When Na3LiBe2S4 (Cm) is calculated with PBEsol, the enthalpy of formation is -1.1 eV/atom.